DFT results

formula & space group & case & theory & remark & result \\
\hline
hydroxylated m-HfO$_{2}$(-111) slab carrying 2.3 terminal OH and 2.3 bridging OH groups per square nanometre & - & reaction O-H* + BH3 → O-BH2* + H2 (first ligand exchange), cell area 1.31 nm² & HSE06-D3(BJ)//r2SCAN+rVV10 & not checked against measurements; other bonds change too & reaction energy (from the separated reactants to the separated products) -2.23 eV; reaction energy (from the separated reactants to the adsorbed products, before desorption) -2.43 eV; desorption energy of the gaseous product 0.20 eV \\
CH$_{3}$CHCH$_{2}$(a) → CH$_{3}$CCH$_{2}$(a) + H(a) on HfN(100)-Hf/N & - & - & r2SCAN+rVV10//rev-vdW-DF2 & the same calculation in rev-vdW-DF2 missed its lab check & activation barrier from the adsorbed reactant 0.99 eV; energy of the transition state relative to the gas-phase reactant -0.42 eV \\
dissociation step Al(N(CH$_{3}$)$_{2}$)F_ads → Al(N(CH$_{3}$)$_{2}$)_ads + F_ads at the Al/Ru-terminated (110) face of RuAl & - & - & RPBE//rev-vdW-DF2 & this method puts whole depositions too far uphill & reaction energy (each species adsorbed separately) 0.72 eV \\
wurtzite AlN & P63mc & B on Al's site next to Li on Al's site, charge 0, spin 1, about C1 symmetry, nucleus: Al with 4 N at 1.87 to 1.96 Å, 1.96 Å from the atom with the most spin & HSE06 hybrid DFT & the isotropic part lacks core polarization & isotropic ²⁷Al hyperfine coupling a -12.5 MHz; axial ²⁷Al hyperfine coupling b (A∥ = a + 2b) 0.42 MHz \\